Calculated properties

Formula & Space group & Functional & Remark & Mixing energy relative to Cs2PdI2Br4 and Na2PdI2Br4 in the I4/mmm structure [meV atom⁻¹] \\
\hline
tetragonal Br4 Cs1 I2 Na1 Pd1 & I-4m2, no. 119 & HSE06+D3(BJ) & doubtful: it includes the strain energy of another functional's geometry & 7.131 \\